First-principles data

ωB97X-D3(BJ) predicts that gaseous Hguan (name: N,N'-diisopropyl-N'',N''-dimethylguanidine) has a Hirshfeld partial charge on the carbon bearing no hydrogen of 0.14 e and a net Hirshfeld charge on the NH fragment of -0.04 e.
ωB97X-D3(BJ) predicts that gaseous C2H (name: ethynyl radical) has a Hirshfeld partial charge on the carbon bearing no hydrogen of -0.01 e, a net Hirshfeld charge on the CH fragment of 0.01 e, a Hirshfeld atomic spin population of the C with no bonded H neighbors of 1.03 and a Hirshfeld group spin population ρ_spin(CH) of -0.03.